{"formula": "bare amorphous InGaZnO4", "case": "Ga atom (in C4H10Ga; bonded to 2 C, and to 2 O of the surface) of reacted GaEt3 (split into C4H10Ga (on O) and C2H5 (on Ga)), coverage 0.86 per nm²", "xc": "r2SCAN ΔSCF on r2SCAN+rVV10 geometries", "remark": "not checked against measurements; one small patch, and a learned potential made the glass; other products may be lower", "core-level Ga 2p3/2 binding-energy shift (relative to Ga bonded to 3 C in gaseous GaEt3) [eV]": -0.60, "initial-state part of the Ga 2p3/2 shift (relative to Ga bonded to 3 C in gaseous GaEt3) [eV]": 0.43, "final-state (screening) part of the Ga 2p3/2 shift (relative to Ga bonded to 3 C in gaseous GaEt3) [eV]": -1.03}
{"formula": "clean Mo(110)", "case": "bis(ethylbenzene)molybdenum adsorbed on a full inhibitor layer of butanethiol (bound by BuSH → C4H9S* + ½ H2; 5.9 per nm²), less one molecule per cell,, 1.54 nm² cell", "xc": "r2SCAN+rVV10", "shortest distance from the molecule's C to an inhibitor's H [Å]": 2.58, "height of the precursor's Mo above the undisturbed layer's top heavy atom [Å]": 3.3, "net Bader charge of the adsorbed molecule [e]": 0.01}
{"formula": "low quartz (SiO2)", "case": "substitutional S on the O site next to an O interstitial (S_O–O_i), charge +1, C1 symmetry", "xc": "RPBE at r2SCAN's lattice", "bond length O-S (at the defect) [Å]": 1.604}
{"formula": "(2×1)-reconstructed Si(100) surface with each dimer atom capped by one F", "case": "surface F atom (bonded to Si, and to Zr of the adsorbate; level with the adsorbate-free surface's top heavy atom; one of 2 alike) beside reacted ZrCl4 (split into Cl3FZr (with F from the slab, on F) and Cl (on Si)), coverage 0.85 per nm²", "xc": "PBEsol ΔSCF on r2SCAN+rVV10 geometries", "remark": "its lab check passed, but had no case like this; other products may be lower", "core-level F 1s binding energy (from the vacuum level of the adsorbate-free surface, calibrated to one measured line) [eV]": 691.95}
{"formula": "hafnium oxide (HfO2)", "case": "lattice O atom given an initial recoil energy, monoclinic baddeleyite structure, axes a < b < c, β = 99°, bonded to 4 Hf, 192-atom cell at 0 K, kicked along [-1 0.34 0.28], 20° from pointing at a bonded neighbour, on a line that passes 0.7 Å from the Hf atom 2.0 Å ahead, one trajectory after a recoil of 29.7 eV", "xc": "HSE06 on r2SCAN geometries", "remark": "not checked against measurements", "energy stored in the relaxed damage [eV]": 5.07}
{"formula": "gaseous GeCl2⁺", "case": "doublet, cation of: germanium dichloride", "xc": "ωB97X-D3(BJ)", "Hirshfeld charge on the Ge atom [e]": 0.76, "Hirshfeld charge on each Cl atom [e]": 0.12, "Hirshfeld spin population on the Ge atom": 0.57, "Hirshfeld spin population on each Cl atom": 0.22}
{"formula": "corundum (Al2O3)", "case": "substitutional C on the Al site next to a missing Al atom (C_Al–v_Al), charge +2, spin 2, about C1 symmetry, nucleus: Al with 6 O at 1.82 to 2.05 Å, 1.89 Å from the atom with the most spin", "xc": "PBEsol on HSE06 geometries", "remark": "the ground state is unsure; the isotropic part lacks core polarization", "isotropic ²⁷Al hyperfine coupling a [MHz]": -5.39, "axial ²⁷Al hyperfine coupling b (A∥ = a + 2b) [MHz]": 0.19}
{"formula": "intermetallic LaMg2Cu9", "sg": "P63/mmc", "case": "r2SCAN structure", "xc": "LAK + Boltzmann transport with a constant relaxation time", "remark": "the same calculation in r2SCAN missed its lab check on Hall coefficients for a constant mean free path", "ordinary weak-field Hall coefficient at 295 K (negative if electron-like) (field along a) [×10⁻¹⁰ m³/C]": 3.94, "ordinary weak-field Hall coefficient at 295 K (negative if electron-like) (field along c) [×10⁻¹⁰ m³/C]": -3.77, "ordinary weak-field Hall coefficient at 295 K (negative if electron-like) (averaged over directions) [×10⁻¹⁰ m³/C]": 1.37}
{"formula": "vacancy-compensated Mg-doped Pca2₁ ZrO2, Mg on 3.12% of cation sites and vacancies on 1.56% of O sites", "case": "clamped to the polar phase's (111) plane at -2% biaxial strain, in its own lowest orientation, one quasi-random Zr31MgO63 cell", "xc": "DFT-LDA", "remark": "not checked against measurements", "shortest edge of the pseudocubic cell [Å]": 4.988, "middle edge of the pseudocubic cell [Å]": 5.009, "longest edge of the pseudocubic cell [Å]": 5.161}
{"formula": "reaction AlH2(acac)* → AlH(acac)* + H* on Ru(0001)", "case": "acac: acetylacetonate", "xc": "rev-vdW-DF2", "remark": "this method missed its lab check", "activation barrier from the adsorbed reactant [eV]": 0.06, "energy of the transition state relative to the gas-phase reactant [eV]": -3.39}
{"formula": "beta-Ga2O3", "sg": "C2/m", "case": "substitutional F on the O site next to substitutional N on the O site (F_O–N_O), charge +1, spin 1/2, on the O site with 3 Ga at a mean 1.91 Å and the O site with 3 Ga at a mean 1.87 Å, about C1 symmetry, nucleus: O with 3 Ga at 1.84 to 1.97 Å, 2.69 Å from the atom with the most spin", "xc": "r2SCAN on HSE06 geometries", "quadrupole coupling eQVzz/h of ¹⁷O [MHz]": 5.22, "net spin on the atom (in its Voronoi cell) [electrons]": 0.060}
{"formula": "amorphous In-Ga-Zn oxide (In:Ga:Zn = 5:1:6)", "case": "Zn atom (bonded to 3 O; 2.76 Å from the defect) at an O vacancy holding two H (charge +2; as one H on metal and a hydroxyl; the missing O was bonded to 1 In and 3 Zn; nearest metals Zn at 1.8 Å, In at 2.0 Å, Zn at 2.4 Å, Zn at 2.4 Å and In at 3.6 Å)", "xc": "HSE06 on r2SCAN geometries", "remark": "such values missed their lab check; a learned potential made the glass; includes a lasting rearrangement of the glass", "quadrupole coupling C_Q of ⁶⁷Zn [MHz]": 53.9}